First-principles data

Task: estimate the HSE06 (relaxed in HSE06) result for interstitial O in amorphous In-Ga-Zn oxide (In:Ga:Zn = 2:1:3) (at a site where it rests at charge 0 as a peroxide ion, with O bonded to Zn at 1.95 Å, Zn at 1.97 Å, Zn at 2.43 Å, and O bonded to Zn at 1.95 Å, In at 2.22 Å) (remark: a learned potential made the glass; not checked against measurements, and a related check on crystals missed; the RPA puts such levels lower in energy; one site in one model).
Answer: transition level below conduction band (0/-2) 0.74 eV

Task: estimate the r²SCAN+rVV10 result for tBuNH2 adsorbed on bare α-Al2O3(0001) (intact molecule, surface coverage 0.73 nm^-2).
Answer: deformation energy of the surface 0.35 eV, deformation energy of the adsorbate 0.05 eV, interaction energy of the deformed adsorbate and surface -2.63 eV and nonlocal dispersion term of the adsorption energy -0.33 eV

Q: What does harmonic transition-state theory on rev-vdW-DF2 give for the reaction Al(C2H5)2(Cp)* → Al(C2H5)(Cp)* + C2H5* on Al/Ir-terminated IrAl(110) (remark: this method missed its lab check on barriers)?
A: The log10 of the forward rate constant in s⁻¹ (200 °C) is 8.9, the log10 of the forward rate constant in s⁻¹ (300 °C) is 9.7, the log10 of the forward rate constant in s⁻¹ (400 °C) is 10.3, the log10 of the backward rate constant in s⁻¹ (300 °C, per site at unit coverages) is 5.7 and the log10 of the reaction probability per collision from the gas (300 °C) is 0.0.

Task: estimate the transition-state theory on ωB97M(2)//PBE0-D3(BJ) result for the gas-phase reaction Ga(iBu)3 → GaH(iBu)2 + Me2C=CH2 (remark: not checked against measurements).
Answer: log10 of the high-pressure rate constant in s⁻¹ (200 °C) -1.5, log10 of the high-pressure rate constant in s⁻¹ (300 °C) 1.1 and log10 of the high-pressure rate constant in s⁻¹ (400 °C) 3.0

Task: estimate the scalar-relativistic r²SCAN result for the isolated neutral B–W diatomic system (lowest electronic state found, unrestricted calculation).
Answer: expectation value of S² (0.15 Å apart) 0.75, expectation value of S² (0.2 Å apart) 0.75, expectation value of S² (0.25 Å apart) 0.75, expectation value of S² (0.3 Å apart) 0.75, expectation value of S² (0.35 Å apart) 0.75 and expectation value of S² (0.4 Å apart) 0.75

Task: estimate the PBE0-D3(BJ) result for the gas-phase reaction AsH2(tBu) + HF → AsH2F + isobutane.
Answer: reaction enthalpy at 298 K -12.1 kJ/mol and reaction entropy at 298 K and 1 bar 21 J/(mol K)

Q: What does ωB97M-V//ωB97X-D3(BJ) give for the gas-phase dissociation C2HF5⁺ → CF3CHF + F⁺ (parent molecule: pentafluoroethane) (remark: not checked against measurements)?
A: The dissociation energy at 0 K is 10.58 eV.

Q: What does ωB97M-V//PBE0-D3(BJ) give for the gas-phase reaction Al(iPr-amd)(C2H5)2 → Al(CH3CH(CH3)NC(CH3)NCHCH3)(C2H5)2 + CH3 (iPr-amd: N,N'-diisopropylacetamidinate) (remark: not checked against measurements)?
A: The reaction enthalpy at 298 K is 324.8 kJ/mol.

Q: What does r²SCAN+rVV10 give for the reaction MoO2Cl* + H2 → MoHO2* + HCl on amorphous WO3 with 4.1 OH per nm² (a model of tungsten's native oxide), carrying the product of O-H* + MoO2Cl2 → O-MoO2Cl* + HCl (1.46 nm² cell) (remark: one patch of a glass that a learned potential made; the precursor's own reaction is doubtful)?
A: The Bader charge of the reacting Mo atom at the transition state is 2.58 e and the Bader charge of the reacting Cl atom at the transition state is -0.48 e.

Q: What does r²SCAN-D4//ωB97X-D3(BJ) give for CH₂F⁻ formation from CH₂FCHF₂ by gas-phase DEA with loss of neutral CHF₂ (parent molecule: 1,1,2-trifluoroethane) (remark: not checked against measurements)?
A: The thermochemical threshold energy at 0 K is 3.64 eV.

Task: estimate the DFT (r2SCAN) result for H_i defect in amorphous In-Ga-Zn oxide, cation ratio In:Ga:Zn = 2:3:1 (charge +1 (hydroxyl), O–Ga bond lengths 1.96 and 2.09 Å, O–In 2.19 Å, H to next O 1.7 Å) (remark: a learned potential made the glass; this method's wavenumbers just missed their lab check).
Answer: harmonic O-H stretch wavenumber 3214 cm-1, O-H bond length 0.989 Å and Bader charge of H 0.64 e

Task: estimate the DFT (r2SCAN) result for a P-for-Si substitution (PSi) in beta-silicon nitride (N↑ − N↓ equivalent to 0 μB at q = +1 and 1 μB at q = 0) (remark: one charge is never the lowest (negative U); from an extrapolated curve; such barriers missed their lab check, and real ones can be far lower).
Answer: classical capture barrier from the configuration-coordinate curves (electron capture at charge +1) 0.01 eV, Marcus capture barrier (electron capture at charge +1) 0.06 eV and Marcus capture barrier (hole capture at charge 0) 0.95 eV

Task: estimate the hybrid DFT (HSE06) result for V_O near the a-Al₂O₃/a-InGaZn₄O₇ interface (distance to interface 2 = 5.1 Å, in a-Al₂O₃, Al coordination number 3) (remark: one site in one model; one charge is only metastable; a lower structure may be missing; this method missed its lab check; includes rebonding).
Answer: vertical level above valence band of amorphous InGaZn4O7 (charge +1 to +2) 1.53 eV, relaxation energy after the vertical transition (charge +1 to +2) 2.98 eV and mass-weighted displacement ΔQ between the charge states (+2/+1) 9.1 amu^½ Å

Q: What does ωB97X-D3(BJ) give for the gas-phase formation of Ti(SiCl₃)F₃ and HF from TiF₄ and SiHCl₃ by silylation?
A: The reaction entropy at 298 K and 1 bar is -0.9 J/(mol K) and the zero-point contribution to the reaction enthalpy is -3.3 kJ/mol.

Q: What does hybrid DFT (HSE06) give for the oxygen vacancy near the interface between nitrided SiO₂ and the polar faces of 4H-SiC (in amorphous SiO₂, 5.5 Å from interface 1 (nitrided SiO₂ on Si-face 4H-SiC(0001)), site bonded to 2 Si) (remark: one site in one model; a metastable level; not converged with the cell's size; this method missed its lab check)?
A: The vertical level above valence band of 4H-SiC (charge +2 to +1) is 3.27 eV, the relaxation energy after the vertical transition (charge +2 to +1) is 2.26 eV and the mass-weighted displacement ΔQ between the charge states (+2/+1) is 3.4 amu^½ Å.

Q: What does r²SCAN-D4//ωB97X-D3(BJ) give for gaseous RuF5⁻ (quintet, anion of: ruthenium pentafluoride) (remark: the singlet is spin-contaminated, so the true gap may differ much; a ground state's spin is unsure)?
A: The electronic energy of the singlet relative to the quintet is 0.67 eV.

Q: What does r²SCAN+rVV10 on rescaled rev-vdW-DF2 geometries give for an adsorbed F atom on the Pd(100) surface (1.6 F/nm², most stable site) (remark: the same calculation in rev-vdW-DF2 missed its lab check on pure metals)?
A: The adsorption energy (F taken from gaseous HF minus ½ H2, negative if exothermic) is 0.06 eV.

Task: estimate the scalar-relativistic r²SCAN result for an isolated pair of neutral Rb and Sn atoms (lowest electronic state found, classical scattering by the repulsive part of the potential, by centre-of-mass energy) (remark: not checked against measurements).
Answer: momentum-transfer cross section (at 100 eV) 5.36 Å², momentum-transfer cross section (at 300 eV) 3.27 Å², momentum-transfer cross section (at 1000 eV) 1.81 Å² and momentum-transfer cross section (at 3000 eV) 0.949 Å²

Q: What does hybrid DFT (HSE06) give for Cl on O's site in amorphous In-Ga-Zn oxide (In:Ga:Zn = 1:1:2) (at an O site originally bonded to Zn at 1.94 Å, Zn at 2.00 Å, In at 2.12 Å, Ga at 2.14 Å) (remark: a learned potential made the glass; not checked against measurements; one site in one model)?
A: The reaction energy of filling the O vacancy (negative if favourable) (from ½Cl2, charge 0 when empty and +1 when filled, Fermi level at the conduction band minimum) is -1.33 eV and the reaction energy of filling the O vacancy (negative if favourable) (from ½Cl2, charge +2 when empty and +1 when filled, Fermi level at the conduction band minimum) is -2.49 eV.

Q: What does r²SCAN + T-matrix and Boltzmann transport give for an Er-for-Si substitution (ErSi) in 4H-silicon carbide (polytype 4H, cubic (k) Si site, charge state -1, N_def = 1E20 cm^-3, carrier scattering of phonons omitted) (remark: this method missed its lab check on dopants that give free carriers; the defect's scattering is probably a little low)?
A: The mean phonon-defect scattering rate from the force-constant change alone (2 THz) is 0.41 ns⁻¹, the mean phonon-defect scattering rate from the force-constant change alone (3 THz) is 2.6 ns⁻¹, the mean phonon-defect scattering rate from the force-constant change alone (4 THz) is 13 ns⁻¹, the mean phonon-defect scattering rate from the force-constant change alone (6 THz) is 290 ns⁻¹, the mean phonon-defect scattering rate from the force-constant change alone (8 THz) is 120 ns⁻¹ and the mean phonon-defect scattering rate from the force-constant change alone (12 THz) is 50 ns⁻¹.

Task: estimate the r²SCAN on HSE06 geometries result for a vacancy–N defect pair (VGa–NO) in beta-gallia (C2/m) (charge -1, spin 1/2, on the Ga site with 4 O at a mean 1.84 Å and the O site with 3 Ga at a mean 1.87 Å, about C1 symmetry, nucleus: Ga with 3 O at 1.83 to 1.88 Å and 1 N at 1.93 Å, 1.93 Å from the atom with the most spin) (remark: this charge is never the stable one; the isotropic part lacks core polarization; in a test radical the isotropic part was over 25% off the all-electron value).
Answer: isotropic ⁶⁹Ga hyperfine coupling a -122 MHz and axial ⁶⁹Ga hyperfine coupling b (A∥ = a + 2b) 6.17 MHz

Q: What does DFT-PBEsol give for anatase TiO₂ co-doped with 1 Be and 2 Ta on Ti sites per 16 formula units (space group P1, lowest-energy configuration sampled, fully relaxed at zero pressure, a ≤ b in the parent anatase frame, single domain, strain held fixed, 0 K) (remark: the same calculation in r2SCAN+rVV10 missed its lab check; the cell is polar, so this may be a frozen ferroelectric's response)?
A: The permittivity between fields of ±1 MV/cm (along b) is 65.3, the polarization induced by 1 MV/cm (along b, in the stiffer sense) is 5.68 μC/cm², the energy density stored at 1 MV/cm (along b, in the stiffer sense) is 2.79 J/cm³, the polarization induced by 1 MV/cm (along b, in the softer sense) is 5.70 μC/cm² and the energy density stored at 1 MV/cm (along b, in the softer sense) is 2.79 J/cm³.

Task: estimate the r²SCAN with semicore states result for an O atom (bonded to 2 In and 1 Zn at 1.96 to 2.12 Å) in amorphous In-Ga-Zn-O (In:Ga:Zn = 5:1:6) (non-defective cell, melt-quench realization 3) (remark: such values missed their lab check; a learned potential made the glass).
Answer: quadrupole coupling C_Q of ¹⁷O 5.41 MHz

Task: estimate the r²SCAN with HSE06 band edges result for a B-for-Al substitution (BAl) in cubic aluminum arsenide.
Answer: only stable charge 0.00 e